First-principles data

When BaNi2Rh (space group R3m) is calculated with r2SCAN, the volume is 21.0 Å³/atom. We ran r2SCAN on Y2CO (space group C2/c, no. 15) and found that its interband ε2 (0.5 eV) is 12, its interband ε2 (0.75 eV) is 11, its interband ε2 (1 eV) is 9.2, its interband ε2 (1.25 eV) is 8.0, its interband ε2 (1.5 eV) is 7.2 and its interband ε2 (2 eV) is 6.1. When C26H30Cl2F2N4O2Pd (space group P-1, no. 2) is calculated with r2SCAN+rVV10, the quadrupole coupling size (Cl) is 38.3 MHz, the highest NQR line (Cl) is 19.4 MHz, the field gradient Vzz (F) is 27.1 ×10²¹ V/m² and the field gradient's asymmetry (F) is 0.23. When Ta2VCr3 (space group R-3m, no. 166) is calculated with r2SCAN, the field gradient Vzz (Ta) is 2.31 ×10²¹ V/m², the field gradient's asymmetry (Ta) is 0.00, the quadrupole coupling size (Ta) is 177 MHz, the highest NQR line (Ta) is 37.9 MHz, the field gradient Vzz (V) is -0.63 ×10²¹ V/m² and the field gradient's asymmetry (V) is 0.00. We ran r2SCAN+rVV10 shifted to the HSE06 gap on C12H12N6O2 (space group P21/c, no. 14) and found that its refractive index at long wavelengths is 1.83, its electronic permittivity is 3.35, its refractive index at 589 nm is 1.90, its birefringence at long wavelengths is 0.406, its birefringence at 589 nm is 0.489 and its Abbe number is 15. We ran r2SCAN on Mg2PdAu (space group P4/mmm, no. 123) and found that its quadrupole coupling size (Pd) is 22.9 MHz and its highest NQR line (Pd) is 6.88 MHz. We ran r2SCAN+U+rVV10 on Mn3F8 (space group Cc) and found that its gap slope with pressure is 66.5 meV/GPa, its theoretical gap slope with log volume is -1.36 eV, its theoretical least direct gap slope with log volume is -0.93 eV, its log moment slope with log volume is 0.00 and its hydrostatic bulk modulus is 20.4 GPa. We ran r2SCAN+rVV10 on C12H11N3OS (space group P-1, no. 2) and found that its energy above hull is 274 meV/atom, its cohesive energy is 4.96 eV/atom and its density is 1.46 g/cm³.